Calculated properties

aqueous reaction Si(OH)₃-CH₃ + H2O (Si–C cleavage, low-k organosilicate cluster model), 1 further explicit water, in pure water, an alternative to the lowest path found, dissociative path | r2SCAN-D4/SMD//B3LYP-D4 (remark: this method missed its lab check; rough, as a constrained structure stands in for a saddle) | effective activation Gibbs energy at 25 °C (maximum rise above the lowest preceding minimum, reactants included): 196.6 kJ/mol
wet-etch step in which aqueous F⁻ with NH₄⁺ cleaves the Si-Si bond of SiHF₂-SiH₃ (cluster model of Si), microsolvated by 3 additional H2O, c(preassociated etchant) = 1 mol/L, associative path | LC-ωPBE-D3(BJ)/SMD//B3LYP-D4 (remark: this method missed its lab check) | maximum Gibbs energy rise from the reactants or any on- or off-path minimum to a later transition state at 25 °C: 88.0 kJ/mol | log10 of the pseudo-first-order Eyring rate constant per bond in s⁻¹ at 25 °C and 1 mol/L preassociated etchant: -2.6
H₂PO₄⁻ attack on a Hf(OH)₃-OHf(OH)₃ cluster representing HfO₂ with Hf–O bond rupture in aqueous medium, 1 M etchant, 3 more waters treated explicitly, bond from the metal to the incoming group forms first | LC-ωPBE-D3(BJ)/SMD//B3LYP-D4 (remark: this method missed its lab check; the metal has fewer neighbors than in many solids, so may react far more easily than its film; the metal may hold too few waters; ωB97M-V's barriers on metals are below measured ones; forms with a further bridge, which can be much lower, were left out) | effective activation Gibbs energy at 25 °C (maximum rise above the lowest preceding minimum, reactants included): 43.1 kJ/mol | log10 of the reaction rate per bond in 1/s from the Eyring equation at 25 °C with 1 M etchant: 5.2
aqueous-phase reaction of HF plus H₃O⁺ with the zirconium silicate model cluster Zr(OSiH₃)₂(OH)–OSiH₃ that breaks the Zr–O bond, microsolvated by 3 additional waters, etchant at 1 mol L⁻¹ with its components already associated, alternative to the lowest-energy path found, new group first adds to the metal | ωB97M-V/SMD//B3LYP-D4 (remark: this method missed its lab check; the metal has fewer neighbors than in many solids, so may react far more easily than its film; the metal may hold too few waters; ωB97M-V's barriers on metals are below measured ones; forms with a further bridge, which can be much lower, were left out) | effective activation Gibbs energy at 25 °C (maximum rise above the lowest preceding minimum, reactants included): 29.6 kJ/mol
reaction in which aqueous H₂O₂ oxidizes the silicon–silicon bond of the SiF₃-Si(GeH₃)₃ cluster model for SiGe, stepwise oxidation mechanism, 3 additional explicit waters, etchant concentration 1 mol/L | LC-ωPBE-D3(BJ)/SMD//B3LYP-D4 (remark: this method missed its lab check) | effective activation Gibbs energy at 25 °C (maximum rise above the lowest preceding minimum, reactants included): 87.7 kJ/mol | log10 of the reaction rate per bond in 1/s from the Eyring equation at 25 °C with 1 M etchant: -2.6
attack of aqueous H₃PO₄ that severs the Zn–O bond of Zn(OH)(H₂O)₂–OGa(OH)₂(H₂O) (a molecular model of indium, gallium, zinc or tin oxides such as IGZO or ITO), 1 M etchant, 3 more waters treated explicitly, bond from the metal to the incoming group forms first | ωB97M-V/SMD//B3LYP-D4 (remark: this method missed its lab check; the metal has fewer neighbors than in many solids, so may react far more easily than its film; the metal may hold too few waters; ωB97M-V's barriers on metals are below measured ones; forms with a further bridge, which can be much lower, were left out) | effective activation Gibbs energy at 25 °C (maximum rise above the lowest preceding minimum, reactants included): 33.7 kJ/mol | log10 of the reaction rate per bond in 1/s from the Eyring equation at 25 °C with 1 M etchant: 6.9
the aqueous cleavage of the In-O bond of In(OH)2(H2O)-OSi(OH)3 (a cluster model of a silicate of In) by HCl, 3 further explicit waters, etchant at 1 mol/L, its parts already together, an alternative to the lowest path found, a path on which the metal first binds the new group | PBE0-D3(BJ)/SMD//B3LYP-D4 (remark: this method missed its lab check; the metal has fewer neighbors than in many solids, so may react far more easily than its film; the metal may hold too few waters; ωB97M-V's barriers on metals are below measured ones; forms with a further bridge, which can be much lower, were left out) | effective activation Gibbs energy at 25 °C (maximum rise above the lowest preceding minimum, reactants included): 26.2 kJ/mol
NH₃-aided Si-O hydrolysis step of Si(OH)₂-O within the SiO₂-model ring Si(OH)₂O(SiH₂O)₄, in water, 3 added explicit waters, c(etchant) = 1 mol/L, along the associative path | ωB97M-V/C-PCM//B3LYP-D4 (remark: this method missed its lab check) | effective activation Gibbs energy at 25 °C (maximum rise above the lowest preceding minimum, reactants included): 60.1 kJ/mol | log10 of the reaction rate per bond in 1/s from the Eyring equation at 25 °C with 1 M etchant: 2.3
aqueous-phase Si-H oxidation of SiF₃-H by H₂O₂ with HCl, 3 additional explicit water molecules, 1 M preassociated etchant, stepwise oxidation | PBE0-D3(BJ)/SMD//B3LYP-D4 (remark: this method missed its lab check) | effective activation Gibbs energy at 25 °C (maximum rise above the lowest preceding minimum, reactants included): 79.1 kJ/mol | log10 of the pseudo-first-order Eyring rate constant per bond in s⁻¹ at 25 °C and 1 mol/L preassociated etchant: -1.1
oxidation of the Si–H bond in the silicon cluster model Si(SiH₃)₃–H by HO₂⁻ in aqueous solution, stepwise oxidation mechanism, 2 additional explicit waters, etchant concentration 1 mol/L | DLPNO-CCSD(T)/CBS//B3LYP-D4 plus ωB97M-V/SMD solvation (remark: this method missed its lab check) | effective activation Gibbs energy at 25 °C (maximum rise above the lowest preceding minimum, reactants included): 83.5 kJ/mol | log10 of the reaction rate per bond in 1/s from the Eyring equation at 25 °C with 1 M etchant: -1.8
combined attack of HF and H₃O⁺ on a GaF₂(H₂O)-OGa(OH)₂(H₂O) cluster representing Ga₂O₃ with Ga–O bond rupture in aqueous medium, microsolvated by 3 additional waters, etchant at 1 mol L⁻¹ with its components already associated, alternative to the lowest-energy path found, new group first adds to the metal | r2SCAN-D4/SMD//B3LYP-D4 (remark: this method missed its lab check; the metal has fewer neighbors than in many solids, so may react far more easily than its film; the metal may hold too few waters; ωB97M-V's barriers on metals are below measured ones; forms with a further bridge, which can be much lower, were left out) | effective activation Gibbs energy at 25 °C (maximum rise above the lowest preceding minimum, reactants included): 46.7 kJ/mol
Hf–N hydrolysis step in wet etching of surface-oxidized hafnium nitride by pure water (HfF₃-NH₂ cluster), hydrolysis in pure water, 3 additional explicit water molecules | DLPNO-CCSD(T)/CBS//B3LYP-D4 plus ωB97M-V/SMD solvation (remark: this method missed its lab check; the metal has fewer neighbors than in many solids, so may react far more easily than its film; the metal may hold too few waters; ωB97M-V's barriers on metals are below measured ones) | effective activation Gibbs energy at 25 °C (maximum rise above the lowest preceding minimum, reactants included): 45.9 kJ/mol | lg(k/s⁻¹) per bond from Eyring theory in pure H2O at 25 °C: 4.8
H₂O₂/HF oxidation of the Ge-Ge bond in Ge(GeH₃)₂(OH)-GeH₃, a cluster model of germanium, in water, +3 explicit H2O, [etchant] = 1 mol/L, preassociated, alternative to the lowest path, single-step oxidation | r2SCAN-D4/SMD//B3LYP-D4 (remark: this method missed its lab check; ωB97M-V's barriers for Ge and SiGe are far above those from measured etch rates) | effective activation Gibbs energy at 25 °C (maximum rise above the lowest preceding minimum, reactants included): 80.5 kJ/mol
the aqueous cleavage of the Si-Ge bond of Si(OH)F2-GeH3 (a cluster model of SiGe) by water, 3 further explicit waters, in pure water, associative path | ωB97M-V/C-PCM//B3LYP-D4 (remark: this method missed its lab check; ωB97M-V's barriers for Ge and SiGe are far above those from measured etch rates) | effective activation Gibbs energy at 25 °C (maximum rise above the lowest preceding minimum, reactants included): 77.8 kJ/mol | lg(k/s⁻¹) per bond from Eyring theory in pure H2O at 25 °C: -0.8
aqueous cleavage of the Si-O bond of Si(OH)F2-OH by HO2⁻ (keeping its O-O bond), 3 added explicit waters, c(etchant) = 1 mol/L, along the associative path | ωB97M-V/C-PCM//B3LYP-D4 (remark: this method missed its lab check) | maximum Gibbs energy rise from the reactants or any on- or off-path minimum to a later transition state at 25 °C: 90.3 kJ/mol | log10 of the reaction rate per bond in 1/s from the Eyring equation at 25 °C with 1 M etchant: -3.0
Si nitride Si-N bond cleavage by HF₂⁻ (Si(OH)₃-NHSiH₃ cluster, aqueous phase), 2 added explicit waters, c(etchant) = 1 mol/L, along the associative path | ωB97M-V/C-PCM//B3LYP-D4 (remark: this method missed its lab check; ωB97M-V's Si-N barriers are far below those from measured etch rates) | effective activation Gibbs energy at 25 °C (maximum rise above the lowest preceding minimum, reactants included): 59.7 kJ/mol | log10 of the reaction rate per bond in 1/s from the Eyring equation at 25 °C with 1 M etchant: 2.3
hydrolytic Si–N scission mediated by aqueous NH₃ in a Si(NHSiH₃)(OH)₂-NHSiH₃ cluster representing silicon nitride, 3 added explicit waters, c(etchant) = 1 mol/L, along the associative path | ωB97M-V/C-PCM//B3LYP-D4 (remark: this method missed its lab check; ωB97M-V's Si-N barriers are far below those from measured etch rates) | effective activation Gibbs energy at 25 °C (maximum rise above the lowest preceding minimum, reactants included): 73.4 kJ/mol | log10 of the reaction rate per bond in 1/s from the Eyring equation at 25 °C with 1 M etchant: -0.1
H₃PO₄-facilitated reaction of water with Si(SiH₃)₃-SiH₃ (a silicon cluster model) that breaks the Si–Si bond in aqueous solution, 3 additional explicit waters, etchant concentration 1 mol/L, direct mechanism with no adduct formation, alternative to the lowest-energy path located | ωB97M-V/SMD//B3LYP-D4 (remark: this method missed its lab check) | effective activation Gibbs energy at 25 °C (maximum rise above the lowest preceding minimum, reactants included): 181.6 kJ/mol
the aqueous cleavage of the Si-Cl bond of Si(SiH3)3-Cl (a cluster model of silicon after a halogen's etch) by OH⁻, 1 further explicit water, etchant at 1 mol/L, direct path with no adduct | r2SCAN-D4/SMD//B3LYP-D4 (remark: this method missed its lab check; rough, as its top isn't a saddle; with so few waters the barrier may be far off) | effective activation Gibbs energy at 25 °C (maximum rise above the lowest preceding minimum, reactants included): 28.7 kJ/mol | log10 of the reaction rate per bond in 1/s from the Eyring equation at 25 °C with 1 M etchant: 7.8
In-N bond breaking by HF(aq) in InN modeled as an InCl₂(H₂O)-NHIn(OH)₂(H₂O) cluster, 1 M etchant, 3 more waters treated explicitly, bond from the metal to the incoming group forms first | PBE0-D3(BJ)/SMD//B3LYP-D4 (remark: this method missed its lab check; the metal has fewer neighbors than in many solids, so may react far more easily than its film; the metal may hold too few waters; ωB97M-V's barriers on metals are below measured ones; forms with a further bridge, which can be much lower, were left out) | effective activation Gibbs energy at 25 °C (maximum rise above the lowest preceding minimum, reactants included): 60.7 kJ/mol | log10 of the reaction rate per bond in 1/s from the Eyring equation at 25 °C with 1 M etchant: 2.2
HF₂⁻ attack on a Hf(OH)F₂-OHf(OH)₃ cluster representing HfO₂ with Hf–O bond rupture in aqueous medium, 1 M etchant, 3 more waters treated explicitly, bond from the metal to the incoming group forms first | ωB97M-V/SMD//B3LYP-D4 (remark: this method missed its lab check; the metal has fewer neighbors than in many solids, so may react far more easily than its film; the metal may hold too few waters; ωB97M-V's barriers on metals are below measured ones; forms with a further bridge, which can be much lower, were left out) | effective activation Gibbs energy at 25 °C (maximum rise above the lowest preceding minimum, reactants included): 58.6 kJ/mol | log10 of the reaction rate per bond in 1/s from the Eyring equation at 25 °C with 1 M etchant: 2.5
aqueous cleavage of the Si-C bond of Si(OH)2F-CH2SiH3 (a cluster model of SiC or SiCO) by F⁻ with NH4⁺, microsolvated by 3 additional H2O, c(preassociated etchant) = 1 mol/L, associative path | LC-ωPBE-D3(BJ)/SMD//B3LYP-D4 (remark: this method missed its lab check) | effective activation Gibbs energy at 25 °C (maximum rise above the lowest preceding minimum, reactants included): 165.5 kJ/mol | log10 of the pseudo-first-order Eyring rate constant per bond in s⁻¹ at 25 °C and 1 mol/L preassociated etchant: -16.2
the aqueous oxidation of the Ge-H bond of GeH(SiH3)2-H (a cluster model of SiGe) by peracetic acid with HF, 3 further explicit waters, etchant at 1 mol/L, its parts already together, one-step oxidation | ωB97M-V/SMD//B3LYP-D4 (remark: this method missed its lab check; B3LYP-D4 and ωB97M-V disagree, so the saddle may be misplaced; probably too high, as this functional overestimates saddles with a long O-O bond; ωB97M-V's barriers for Ge and SiGe are far above those from measured etch rates) | effective activation Gibbs energy at 25 °C (maximum rise above the lowest preceding minimum, reactants included): 127.3 kJ/mol | log10 of the pseudo-first-order Eyring rate constant per bond in s⁻¹ at 25 °C and 1 mol/L preassociated etchant: -9.5
Ge–N bond breaking by HF(aq) aided by H₃O⁺(aq) at an oxidized germanium nitride surface (cluster model: GeF₃-NH₂), 3 additional explicit water molecules, 1 M preassociated etchant, alternative associative pathway, not the lowest path found | LC-ωPBE-D3(BJ)/SMD//B3LYP-D4 (remark: this method missed its lab check; rough, as a constrained structure stands in for a saddle) | effective activation Gibbs energy at 25 °C (maximum rise above the lowest preceding minimum, reactants included): 101.9 kJ/mol
the aqueous cleavage of the Ti-N bond of TiF3-NHTi(OH)3 (a cluster model of the oxidised surface of a nitride of Ti) by HF with H3O⁺, 3 further explicit waters, etchant at 1 mol/L, its parts already together, a path on which the metal first binds the new group | ωB97M-V/C-PCM//B3LYP-D4 (remark: this method missed its lab check; the metal has fewer neighbors than in many solids, so may react far more easily than its film; the metal may hold too few waters; ωB97M-V's barriers on metals are below measured ones; forms with a further bridge, which can be much lower, were left out) | effective activation Gibbs energy at 25 °C (maximum rise above the lowest preceding minimum, reactants included): 34.7 kJ/mol | log10 of the pseudo-first-order Eyring rate constant per bond in s⁻¹ at 25 °C and 1 mol/L preassociated etchant: 6.7
aqueous-phase germanium–silicon bond oxidation of Ge(OSiH₃)₂(SiH₃)-SiH₃ (a model cluster for SiGe covered by its native oxide) with H₂O₂ as the oxidant, stepwise oxidation mechanism, 3 additional explicit waters, etchant concentration 1 mol/L | ωB97M-V/SMD//B3LYP-D4 (remark: this method missed its lab check; ωB97M-V's barriers for Ge and SiGe are far above those from measured etch rates) | effective activation Gibbs energy at 25 °C (maximum rise above the lowest preceding minimum, reactants included): 84.9 kJ/mol | log10 of the reaction rate per bond in 1/s from the Eyring equation at 25 °C with 1 M etchant: -2.1 | log_10 of the per-bond second-order Eyring rate constant (M⁻¹ s⁻¹) at 25 °C in the dilute limit: -2.1
the aqueous cleavage of the Si-C bond of SiF3-CH2SiH3 (a cluster model of SiC or SiCO) by water (helped by ethylenediamine), 3 further explicit waters, etchant at 1 mol/L, associative path | ωB97M-V/SMD//B3LYP-D4 (remark: this method missed its lab check) | effective activation Gibbs energy at 25 °C (maximum rise above the lowest preceding minimum, reactants included): 134.5 kJ/mol | log10 of the reaction rate per bond in 1/s from the Eyring equation at 25 °C with 1 M etchant: -10.8 | log_10 of the per-bond second-order Eyring rate constant (M⁻¹ s⁻¹) at 25 °C in the dilute limit: -5.5
aqueous cleavage of the Ga-O bond of Ga(OH)2(H2O)-OIn(OH)2(H2O) (a cluster model of an oxide of In, Ga, Zn or Sn, such as IGZO or ITO) by H2O2 (keeping its O-O bond), 1 M etchant, 3 more waters treated explicitly, bond from the metal to the incoming group forms first | ωB97M-V/SMD//B3LYP-D4 (remark: this method missed its lab check; the metal has fewer neighbors than in many solids, so may react far more easily than its film; the metal may hold too few waters; ωB97M-V's barriers on metals are below measured ones; forms with a further bridge, which can be much lower, were left out) | effective activation Gibbs energy at 25 °C (maximum rise above the lowest preceding minimum, reactants included): 39.1 kJ/mol | log10 of the reaction rate per bond in 1/s from the Eyring equation at 25 °C with 1 M etchant: 5.9
reaction Si(OH)₃-SiF₃ + F⁻ (Si-Si cleavage, aqueous, Si cluster model), 3 added explicit waters, c(etchant) = 1 mol/L, along the associative path | ωB97M-V/SMD//B3LYP-D4 (remark: this method missed its lab check) | effective activation Gibbs energy at 25 °C (maximum rise above the lowest preceding minimum, reactants included): 22.7 kJ/mol | log10 of the reaction rate per bond in 1/s from the Eyring equation at 25 °C with 1 M etchant: 8.8 | log_10 of the per-bond second-order Eyring rate constant (M⁻¹ s⁻¹) at 25 °C in the dilute limit: 8.8
aqueous Si–Si hydrolysis of the silicon model cluster SiH₂(SiH₃)–SiH₃, 6 additional explicit water molecules, pure water, associative pathway, not the lowest one found | LC-ωPBE-D3(BJ)/SMD//B3LYP-D4 (remark: this method missed its lab check) | effective activation Gibbs energy at 25 °C (maximum rise above the lowest preceding minimum, reactants included): 128.5 kJ/mol
aqueous germanium–germanium bond oxidation in the GeH₂(GeH₃)–GeH₃ cluster model of Ge with HO₂⁻ as the oxidant, no additional explicit waters, 1 M etchant, concerted oxidation | ωB97M-V/SMD//B3LYP-D4 (remark: this method missed its lab check; with so few waters the barrier may be far off; ωB97M-V's barriers for Ge and SiGe are far above those from measured etch rates) | effective activation Gibbs energy at 25 °C (maximum rise above the lowest preceding minimum, reactants included): 88.8 kJ/mol | log10 of the reaction rate per bond in 1/s from the Eyring equation at 25 °C with 1 M etchant: -2.8 | log_10 of the per-bond second-order Eyring rate constant (M⁻¹ s⁻¹) at 25 °C in the dilute limit: -2.8
the aqueous cleavage of the Si-O bond of Si(OH)3-OHf(OH)3 (a cluster model of a silicate of Hf) by water (helped by H3PO4), 3 further explicit waters, etchant at 1 mol/L, an alternative to the lowest path found, associative path | ωB97M-V/C-PCM//B3LYP-D4 (remark: this method missed its lab check; the metal has fewer neighbors than in many solids, so may react far more easily than its film; the metal may hold too few waters; forms with a further bridge, which can be much lower, were left out) | effective activation Gibbs energy at 25 °C (maximum rise above the lowest preceding minimum, reactants included): 91.3 kJ/mol